Q: What does DFT-LDA give for CaMg2V2O8 (space group R3m) (remark: doubtful: it includes the strain energy of another functional's geometry)?
A: The formation energy is -2.84 eV per atom.

Q: What does MACE-MPA-0 (machine-learned potential) give for Ca6Mg2O (space group Fm-3m)?
A: The formation energy is -0.65 eV per atom.

Q: What does r2SCAN+D3(BJ) give for Al<sub>6</sub>Nb<sub>3</sub>Pt<sub>6</sub>Ti (space group Pmm2)?
A: The formation energy is -0.67 eV per atom.

Q: What does MACE-MPA-0 (machine-learned potential) give for Co10Ni5Pt (space group Immm)?
A: The formation energy is 0.00 eV per atom.

Q: What does r2SCAN+D4 give for Au<sub>2</sub>Se<sub>4</sub>SiSr (space group I222)?
A: The formation energy is -0.79 eV per atom.

Task: estimate the PET-OMat-S (machine-learned potential) result for BiGeTe<sub>3</sub> (space group C2/m).
Answer: formation energy -0.12 eV per atom

Q: What does r2SCAN meta-GGA give for AlAsGaSb (space group Pmc2<sub>1</sub>)?
A: The formation energy is -0.35 eV per atom.

Q: What does HSE06 hybrid DFT give for Ca<sub>6</sub>Mg<sub>2</sub>N (space group Fm-3m) (remark: doubtful: it includes the strain energy of another functional's geometry)?
A: The formation energy is -0.29 eV per atom.

Task: estimate the r2SCAN meta-GGA result for Ba<sub>5</sub>GaZn<sub>4</sub> (space group P4/mmm).
Answer: formation energy -0.20 eV per atom

Q: What does DFT-LDA give for GeSbSe (space group C2/m) (remark: doubtful: it includes the strain energy of another functional's geometry)?
A: The formation energy is -0.03 eV per atom.

Task: estimate the r2SCAN meta-GGA result for CsLuTe<sub>2</sub> (space group P6<sub>3</sub>/mmc).
Answer: formation energy -1.58 eV per atom

Task: estimate the HSE06 hybrid DFT result for In<sub>2</sub>Ir<sub>2</sub>La (space group I4/mmm) (remark: doubtful: it includes the strain energy of another functional's geometry).
Answer: formation energy -0.54 eV per atom

Q: What does r2SCAN+rVV10 give for Cl<sub>2</sub>GaI<sub>2</sub>Y (space group P-1)?
A: The formation energy is -1.71 eV per atom.

Q: What does HSE06 hybrid DFT give for Bi<sub>2</sub>MgSr<sub>2</sub> (space group Cmc2<sub>1</sub>)?
A: The formation energy is -0.92 eV per atom.

Task: estimate the r2SCAN meta-GGA result for GeSc<sub>2</sub> (space group P4/nmm).
Answer: formation energy -0.79 eV per atom

Task: estimate the SevenNet-l3i5 (machine-learned potential) result for Pd4Hg3 (space group Immm).
Answer: formation energy -0.16 eV per atom

Task: estimate the r2SCAN meta-GGA result for F<sub>6</sub>HgRbSc (space group P312).
Answer: formation energy -3.09 eV per atom

Q: What does vdW-DF-cx give for Al<sub>6</sub>AuCuLa<sub>6</sub>Si<sub>4</sub> (space group P-62m) (remark: doubtful: it includes the strain energy of another functional's geometry)?
A: The formation energy is -0.63 eV per atom.

Task: estimate the r2SCAN meta-GGA result for B<sub>2</sub>Nb<sub>4</sub>SSn (space group P-6m2).
Answer: formation energy -0.77 eV per atom

Task: estimate the mBEEF result for Ti4NbVSi4 (space group P4/m).
Answer: formation energy -0.69 eV per atom

Task: estimate the DFT (PBEsol) result for AlN<sub>6</sub>Sc<sub>2</sub>Y<sub>3</sub> (space group Cm).
Answer: formation energy -1.70 eV per atom

Q: What does rMS-RPBEl give for Ge<sub>2</sub>Rh<sub>5</sub>Si (space group Pmc2<sub>1</sub>) (remark: doubtful: it includes the strain energy of another functional's geometry)?
A: The formation energy is -0.59 eV per atom.

Q: What does DFT-LDA give for Ca2CdAsSb (space group Cmc21)?
A: The formation energy is -0.92 eV per atom.

Q: What does r2SCAN+D3(BJ) give for Ta2S (space group P4/nmm)?
A: The formation energy is -0.74 eV per atom.